an O vacancy with 2 N in place of 2 O beside it near the interface of amorphous Al2O3 on amorphous InGaZnO4, 1.2 Å into the amorphous Al2O3 from interface 1 by hybrid DFT (HSE06) (remark: one site in one model; shallow levels aren't counted; includes a wider rearrangement of the stack; a more oxidized form may be more stable) => stable charge with the Fermi level at the VBM of amorphous InGaZnO4 5 e